V2PbSrO8 in P-3, trigonal was studied in r2SCAN, where its ρ_calc equals 4.618 g/cm^3, its mean nearest-neighbor separation equals 1.811 Å, its unit cell dimension a equals 5.545 Å, its cell length c equals 7.086 Å and its average nearest-neighbor distance at the 6-coordinate Pb site equals 2.137 Å.
Within HSE06, In2Ga2NSb3 in P3m1 is found to have an E_f of 0.1 eV per atom.
Within WC, Sb2Al2N3P in P3m1, trigonal is found to have a mean density of states in a window of roughly ±0.2 eV centred on EF of 0.349 states/eV per atom.
Cu3Au-type Cu3Pt was studied in r2SCAN, where its mean density of states in a window of roughly ±0.2 eV centred on EF equals 0.452 states/eV per atom, its avg. Fermi velocity vF equals 5.937 10⁵ m/s, its orientationally averaged unscreened plasma frequency equals 6.809 eV and its orientation-averaged ρλ product equals 8.802 10⁻¹⁶ Ω m².
CaMg3Te4 in Pm-3m was studied in LDA, where its arithmetic mean of the Voigt and Reuss shear moduli equals 31.89 GPa, its Young's modulus E in the Hill approximation equals 78.98 GPa, its highest Gamma-point phonon wavenumber of the calculated cell equals 225.7 cm-1, its νH equals 0.238, its longitudinal sound speed in the polycrystalline material equals 4.355 km/s and its speed of sound (shear waves, polycrystal) equals 2.553 km/s.
ZrRuGa in P-62m was studied in PET-OMat-S (machine-learned potential), where its elastic tensor component C44 equals 100.0 GPa, its νH equals 0.322, its longitudinal sound speed in the polycrystalline material equals 5.363 km/s, its speed of sound (shear waves, polycrystal) equals 2.748 km/s and its θD from elastic constants equals 358.2 K.
AlNbHf2 in P4/mmm, tetragonal was studied in rev-vdW-DF2, where its lowest zone-center optical phonon frequency (negative if imaginary) equals 125.8 cm-1.
Within r2SCAN, Ti2PbO5 in Pmmn, orthorhombic is found to have a harmonic mean of the directional hole effective masses of 1.551 m₀.
Within EAM (force field), Au3Ag2 in C2/m (+1.2% biaxial strain in the (001) plane) (remark: without LO-TO splitting) is found to have an ω_max(Γ) of 154 cm-1.
IrCoLuGe2 in I-4m2, tetragonal was studied in HSE06, where its bulk elastic modulus equals 159 GPa.
Within PBEsol, InGa4N5 in Imm2 is found to have an arithmetic mean of the Voigt and Reuss shear moduli of 91.44 GPa, a Young's modulus E in the Hill approximation of 233.6 GPa, a νH of 0.277, a Vickers hardness HV from an empirical formula of 13.81 GPa and a longitudinal sound speed in the polycrystalline material of 6.831 km/s.
Within r2SCAN, InZnBa4 in P4/mmm, tetragonal is found to have an atomic volume of 46 Å^3/atom.
Within PBEsol, CaSiO2S in P4mm is found to have a lowest zone-center optical phonon frequency (negative if imaginary) of 200.8 cm-1.
Within PBEsol, KAsTe2 in R3m (remark: doubtful) is found to have a total (electronic + ionic) dielectric constant of 43.
Within rVV10, AsF4 in P1 is found to have a computed lowest direct bandgap of 4.535 eV.
rock-salt hafnium carbide in Fm-3m, cubic ((111)-plane biaxial strain: +2%) was studied in PBEsol (remark: without LO-TO splitting), where its ω_max(Γ) equals 430 cm-1.